Computed values

crystal	space group	system	functional	remark	static dielectric constant
ZrPd₂O₆	No. 162	uniaxially strained by -0.5% along [11̄00]	r²SCAN	-	22.8
HfZr₂SiO₈	No. 121	external pressure of 5 GPa	r²SCAN	-	19.6
diyttrium triselenide	No. 11	-	GGA-PBEsol	doubtful	14.9
GaAl3P4	P3m1	on the lattice of GaAl3As4	GGA-PBEsol	-	12.1
Ca₄SeS₅	No. 8	-	r²SCAN	-	22.7
CdAlGaSe₃Te	No. 1	(100) biaxial strain, ε = +1.5%	GGA-PBEsol	-	10.7
CdZn₅S₄Te₂	No. 8	-	r²SCAN	doubtful	9.6
Cd₃ZnTe₄	No. 160	-	GGA-PBEsol	doubtful	12.1
Mg2GeO4	Fd-3m	-	GGA-PBEsol	-	8.6
cesium bisulfide	No. 87	-	r²SCAN	-	8.0
Sr₂PtH₄	No. 139	-	GGA-PBEsol	doubtful: the k-mesh, or the interpolation on it, may be too coarse	16.1
Cs2HfCl4Br2	C2/m	+3% biaxial strain in the (100) plane	r²SCAN	-	7.2
CsSiS3	P-1	-0.75% uniaxial strain along [100]	r²SCAN	-	7.7
MgZnSe₂	No. 122	-	GGA-PBEsol	-	8.6
LiScNiPb	No. 216	-	GGA-PBEsol	doubtful	31.7
LiCa2AgF6	R3	-	GGA-PBEsol	-	10.7